Calculated properties

Ca₂VN₃(001) slab (C2/c, monoclinic), N-terminated, with Ca beneath by r2SCAN meta-GGA → filled surface states above valence top 0.13 eV, tensile surface stress averaged over directions 0.9 N/m
Sr₃Nb₂O₈(011̄5) slab (R3̄m, rhombohedral), O-terminated, with 2 O beneath by r2SCAN meta-GGA → filled surface states above valence top 0.23 eV, empty surface states below conduction bottom 0.23 eV, tensile surface stress averaged over directions 1.4 N/m
Li₂NbF₆(101̄0) slab (P3̄1m, trigonal), LiF₂-terminated, with NbF₂ beneath by r2SCAN meta-GGA → filled surface states above valence top 0.13 eV, tensile surface stress averaged over directions -0.4 N/m
ZnSn2O5 (Cmcm), (001) surface, ending in half a plane of ZnO over O by r2SCAN meta-GGA → filled surface states above valence top 0.45 eV, tensile surface stress averaged over directions -1.0 N/m
Ba₅Ru₂O₉(O₂) (C2/c, monoclinic), (110) facet, terminated by Ba (out of Ba₃Ru₂), with O, half a plane of O, 2 O, Ba₂Ru₂ (out of Ba₃Ru₂) and 2 O beneath by r2SCAN meta-GGA → filled surface states above valence top 0.22 eV, empty surface states below conduction bottom 0.17 eV, tensile surface stress averaged over directions 0.4 N/m
BaAg2O2 (I41/amd), (001) surface, ending in half a plane of Ag over O by r2SCAN meta-GGA → filled surface states above valence top 0.13 eV, empty surface states below conduction bottom 0.42 eV, tensile surface stress averaged over directions 0.0 N/m
C₁₂H₁₀MgO₅S(111̄) slab (C2/c, monoclinic), terminated by H (out of CH₃), with H, half a plane of H, C, O, CO, CH₂ (out of CH₃) and MgH₃ beneath by r²SCAN+rVV10 → filled surface states above valence top 0.17 eV, tensile surface stress averaged over directions 0.2 N/m
La₃YO₆(145̄0) slab (R3̄, rhombohedral), O-terminated, with LaO beneath by r2SCAN meta-GGA → filled surface states above valence top 0.70 eV, empty surface states below conduction bottom 0.90 eV, tensile surface stress averaged over directions 0.3 N/m
BaLaMgRuO₆(100) slab (I4̄, tetragonal), terminated by 2 O, with BaLaMgRuO₂ beneath by r2SCAN meta-GGA → filled surface states above valence top 0.10 eV, tensile surface stress averaged over directions 0.2 N/m
MgAl₄O₇(110) slab (C2/c, monoclinic), O-terminated, with Al beneath by r2SCAN meta-GGA → filled surface states above valence top 0.80 eV, empty surface states below conduction bottom 0.81 eV, tensile surface stress averaged over directions -0.2 N/m
SrCoF5 (C2/c), (11-2) surface, ending in F over F, F and Sr by r²SCAN+U → filled surface states above valence top 0.69 eV, empty surface states below conduction bottom 0.15 eV, tensile surface stress averaged over directions 0.6 N/m
nitratine (NaNO3) (R-3c), (0001) surface, ending in half a plane of Na over NO3 by r2SCAN meta-GGA → filled surface states above valence top 0.17 eV, tensile surface stress averaged over directions 0.2 N/m
Mg3PtO2(BO3)2 (C2/m), (111) surface, ending in O over half a plane of Mg2B2, 2 O, O and MgPt by r2SCAN meta-GGA → filled surface states above valence top 0.47 eV, empty surface states below conduction bottom 1.19 eV, tensile surface stress averaged over directions 0.1 N/m
RbZn2(HPO4)(PO4) (P-1), (010) surface, ending in H over ZnO2 by r2SCAN meta-GGA → filled surface states above valence top 0.19 eV, tensile surface stress averaged over directions 0.2 N/m
BaNiO₂(010) slab (Cmcm, orthorhombic), Ba-terminated, with 2 O beneath by r²SCAN+U → filled surface states above valence top 0.15 eV, tensile surface stress averaged over directions 1.1 N/m
K₂(OH)Br(012) slab (P2₁/m, monoclinic), KHBr-terminated, with O beneath by r2SCAN meta-GGA → filled surface states above valence top 0.12 eV, tensile surface stress averaged over directions 0.2 N/m
KPr(SO4)2 (P-1), (010) surface, ending in O over O and K by r2SCAN meta-GGA (remark: 4f levels left out) → filled surface states above valence top 0.17 eV, tensile surface stress averaged over directions 1.1 N/m
Ba₃P₄(110) slab (Fdd2, orthorhombic), P-terminated, with Ba beneath by r²SCAN+rVV10 → filled surface states above valence top 0.13 eV, tensile surface stress averaged over directions 0.5 N/m
Ba2BiScO6 (Fm-3m), (311) surface, ending in half a plane of Bi over BaO3 by r2SCAN meta-GGA → filled surface states above valence top 0.97 eV, tensile surface stress averaged over directions 0.1 N/m
ZnSeO3 (Pbca), (010) surface, ending in O over ZnO by r2SCAN meta-GGA → filled surface states above valence top 0.20 eV, empty surface states below conduction bottom 0.30 eV, tensile surface stress averaged over directions 1.8 N/m
Li₅NbO₅(010) slab (C2/m, monoclinic), Li₅NbO₅-terminated, with Li₅NbO₅ beneath by r2SCAN meta-GGA → filled surface states above valence top 0.15 eV, tensile surface stress averaged over directions 1.7 N/m
Gd₂WO₆(010) slab (P2₁2₁2₁, orthorhombic), Gd-terminated, with O beneath by r2SCAN meta-GGA → filled surface states above valence top 0.27 eV, empty surface states below conduction bottom 0.10 eV, tensile surface stress averaged over directions -2.3 N/m
LiSrBS₃(100) slab (Pnma, orthorhombic), terminated by half a plane of Li, with S beneath by r2SCAN meta-GGA → filled surface states above valence top 0.21 eV, tensile surface stress averaged over directions 0.3 N/m
(H₃O)Al(H₅O₂)F₅·2H₂O(010) slab (Pc, monoclinic), terminated by half a plane of H₄F₂, with 2 H beneath by r²SCAN+rVV10 → filled surface states above valence top 0.31 eV, tensile surface stress averaged over directions 0.8 N/m
Gd₂SiO₅(010) slab (P2₁/c, monoclinic), O-terminated, with GdO beneath by r2SCAN meta-GGA → filled surface states above valence top 0.45 eV, empty surface states below conduction bottom 0.14 eV, tensile surface stress averaged over directions 0.8 N/m
CdCN₂(011̄2) slab (R3̄m, rhombohedral), N-terminated, with CdC beneath by r2SCAN meta-GGA → filled surface states above valence top 0.25 eV, empty surface states below conduction bottom 0.40 eV, tensile surface stress averaged over directions 0.5 N/m
YGaF₆(100) slab (Fm3̄m, cubic), F-terminated, with YGaF₄ beneath by r2SCAN meta-GGA → filled surface states above valence top 1.69 eV, tensile surface stress averaged over directions 0.1 N/m
TaNbO₅(001) slab (P2₁/c, monoclinic), terminated by 2 O, with Nb beneath by r2SCAN meta-GGA → filled surface states above valence top 0.66 eV, empty surface states below conduction bottom 0.13 eV, tensile surface stress averaged over directions -0.3 N/m
BaZr4(PO4)6 (R-3), (10-14) surface, ending in O over Zr2O2 by r2SCAN meta-GGA → filled surface states above valence top 0.96 eV, empty surface states below conduction bottom 0.66 eV, tensile surface stress averaged over directions 0.4 N/m
LaInTeO₆(101̄2) slab (P3̄1c, trigonal), O-terminated, with 2 O beneath by r2SCAN meta-GGA → filled surface states above valence top 0.50 eV, empty surface states below conduction bottom 0.52 eV, tensile surface stress averaged over directions 1.0 N/m
ThO2 (Fm-3m), (110) surface, ending in ThO2 over ThO2 by r2SCAN meta-GGA → filled surface states above valence top 0.39 eV, empty surface states below conduction bottom 0.82 eV, tensile surface stress averaged over directions 1.4 N/m
BaZn(CO₃)₂(101̄4) slab (R3̄, rhombohedral), O-terminated, with O and CO beneath by r2SCAN meta-GGA → filled surface states above valence top 0.18 eV, tensile surface stress averaged over directions 1.1 N/m